First-principles data

Formula	Symmetry	Case	Functional	Result
CoCuBi3	P63mc, #186	keeping the CoCuSn3 lattice	r2SCAN	mean nearest-neighbour distance 2.588 Å; mean distance between the Bi site and its first-shell neighbors 2.673 Å
RhSi2	Fm-3m, #225	-	HSE06	calculated band gap E_g 0.00 eV